Q: What does PBEsol on HSE06 geometries give for the (F_O + Vac_O) complex in polar orthorhombic HfO2 [Pca21, orthorhombic] (charge 0, spin 1/2, on the O site with 3 Hf at a mean 2.10 Å and the O site with 4 Hf at a mean 2.18 Å, about C1 symmetry) (remark: the electron may be partly the host's own)?
A: The total spin-up minus spin-down population of the F atoms is 0.05 electrons, the total spin-up minus spin-down population of the Hf atoms is 0.68 electrons and the total spin-up minus spin-down population of the O atoms is 0.27 electrons.

Q: What does HSE06 give for the (F_O + Vac_Hf) complex in hafnon (HfSiO4) (charge 0, spin 1/2, about C1 symmetry) (remark: this charge is never the stable one)?
A: The total spin-up minus spin-down population of the F atoms is 0.00 electrons, the total spin-up minus spin-down population of the Hf atoms is -0.01 electrons, the total spin-up minus spin-down population of the O atoms is 1.01 electrons and the total spin-up minus spin-down population of the Si atoms is -0.01 electrons.

Q: What does HSE06 give for the (F_O + Y_Hf) complex in ordered Hf0.5Zr0.5O2 [Pc, monoclinic] (polar orthorhombic phase, Hf and Zr in alternate (001) planes, charge -1, spin 1/2, on the O site with 1 Hf and 2 Zr at a mean 2.11 Å, about C1 symmetry) (remark: this charge is never the stable one)?
A: The total spin-up minus spin-down population of the F atoms is 0.01 electrons, the total spin-up minus spin-down population of the Hf atoms is 0.13 electrons, the total spin-up minus spin-down population of the O atoms is 0.30 electrons, the total spin-up minus spin-down population of the Y atoms is 0.00 electrons and the total spin-up minus spin-down population of the Zr atoms is 0.56 electrons.